Computed values

BaSm2PtO5 (P4/mbm) by PET-OMat corrected by r2SCAN → magnitude of the average coefficient of linear thermal expansion between 300 and 1200 K 12.8 ppm/K, CTE anisotropy Δα (max − min over a, b and c) between 300 K and 1200 K, from MD using a DFT-corrected force field 10.5 ppm/K